First-principles data

Task: estimate the DFT (r2SCAN) result for ZrPd4Au3 in I4/mmm.
Answer: ħω_p 3.52 eV, root-mean-square Fermi velocity 4.15 ×10⁵ m/s, figure of merit ρ0λ 18.6 ×10⁻¹⁶ Ω m², smallest intraband plasma frequency 3.31 eV, largest intraband plasma frequency 3.61 eV and product of bulk resistivity and mean free path (ρ0λ) along the optimal axis 15.9 ×10⁻¹⁶ Ω m²

Task: estimate the r²SCAN shifted to the HSE06 gap result for Ca3O6Pu in R-3.
Answer: direct-transition absorption onset at α = 1 × 10⁴ cm⁻¹ 2.96 eV, calculated absorption onset relative to the band gap 0.11 eV, direct-transition absorption onset at α = 10 × 10⁴ cm⁻¹ 4.37 eV, direct absorption coefficient at 589 nm 0.00 per μm and photovoltaic efficiency limit of a 0.5 μm film from direct optical transitions 2.9 %

Q: What does DFT (r2SCAN) give for GaPtSr in Pnma?
A: The reflectivity for light of wavelength 450 nm is 44 %, the reflectivity for light of wavelength 550 nm is 50 %, the reflectivity for light of wavelength 633 nm is 47 % and the reflectivity for light of wavelength 650 nm is 47 %.

Q: What does r²SCAN+rVV10 give for Bi4Te3 in R-3m?
A: The average net Bader charge per Bi atom is 0.39 e and the average net Bader charge per Te atom is -0.53 e.

Task: estimate the DFT (r2SCAN) result for Ag3SF in R3.
Answer: energy offset between the first and second valence bands 0.20 eV

Task: estimate the r²SCAN+rVV10 result for CsCu3Se4Ti in P21/m.
Answer: 44 component of the elastic stiffness tensor in Voigt notation 2.6 GPa, 55 component of the elastic stiffness tensor in Voigt notation 19.4 GPa, 66 component of the elastic stiffness tensor in Voigt notation 20.0 GPa, 15 component of the elastic stiffness tensor in Voigt notation -0.4 GPa, 25 component of the elastic stiffness tensor in Voigt notation -0.5 GPa and 35 component of the elastic stiffness tensor in Voigt notation -0.6 GPa

Task: estimate the DFT (r2SCAN) result for CaLaY4 in C2/m.
Answer: 11 component of the elastic stiffness tensor in Voigt notation 71.3 GPa, 12 component of the elastic stiffness tensor in Voigt notation 14.3 GPa, 13 component of the elastic stiffness tensor in Voigt notation 11.2 GPa, 22 component of the elastic stiffness tensor in Voigt notation 63.3 GPa, 23 component of the elastic stiffness tensor in Voigt notation 22.5 GPa and 33 component of the elastic stiffness tensor in Voigt notation 63.6 GPa

Q: What does r²SCAN+rVV10 give for C14H14O4 in P-1?
A: The occupation n_2p per C atom is 2.7, the DOS-weighted average of E − E_VBM over occupied C 2p states is -5.73 eV, the occupation n_1s per H atom is 0.7, the DOS-weighted average of E − E_VBM over occupied H 1s states is -6.37 eV, the occupation n_2p per O atom is 4.4 and the DOS-weighted average of E − E_VBM over occupied O 2p states is -5.15 eV.

Task: estimate the r²SCAN+rVV10 result for Br6HgNpTl2 in R3.
Answer: volume magnetization μ0M 0.088 T

Task: estimate the r²SCAN+rVV10 result for BaCu2P2Se6 in P-1.
Answer: calculated slope of the minimum direct gap vs. ln(V/V0) 1.69 eV and K 25.5 GPa

Task: estimate the r²SCAN+rVV10 result for AuRuTe4 in P2/m.
Answer: occupation n_5p per Te atom 4.1 and tellurium 5p band centre (filled states only, Fermi level at zero) -3.20 eV

Q: What does r²SCAN+U give for Cs3PuO4(OH)2·H2O in P21/c?
A: The average net Bader charge per Cs atom is 0.89 e, the average net Bader charge per Pu atom is 2.74 e, the average net Bader charge per O atom is -1.11 e and the average net Bader charge per H atom is 0.59 e.

Task: estimate the DFT (r2SCAN) result for MgN14P8 in Cmcm.
Answer: conduction-band density-of-states effective mass 0.86 m₀, 300 K effective density of conduction-band states NC 2e+19 cm⁻³, energy offset of the second conduction band from the first 0.12 eV, effective mass of holes 2.9 m₀, hole density-of-states effective mass 6.2 m₀ and effective DOS Nv (T = 300 K) 3.9e+20 cm⁻³

Q: What does DFT (r2SCAN) give for Co3Zr5 in P63/mcm?
A: The occupation n_4d per Zr atom is 3.1, the zirconium 4d band centre (filled states only, Fermi level at zero) is -2.02 eV, the occupation n_3d per Co atom is 7.9 and the cobalt 3d band centre (filled states only, Fermi level at zero) is -2.08 eV.

Task: estimate the DFT (r2SCAN) result for CaCu2Eu2O6 in C2/c.
Answer: Pugh ratio (K/G) 2.18, longitudinal wave velocity 5.26 km/s, transverse acoustic velocity 2.81 km/s, average speed of sound 3.14 km/s, Debye temperature (ΘD) 402 K and minimum lattice thermal conductivity 1.1 W/(m·K)

Q: What does DFT (r2SCAN) give for CoCr3Hf2 in C2/m?
A: The ħω_p is 2.99 eV, the root-mean-square Fermi velocity is 2.71 ×10⁵ m/s, the figure of merit ρ0λ is 16.9 ×10⁻¹⁶ Ω m², the smallest intraband plasma frequency is 2.62 eV, the largest intraband plasma frequency is 3.28 eV and the product of bulk resistivity and mean free path (ρ0λ) along the optimal axis is 14.6 ×10⁻¹⁶ Ω m².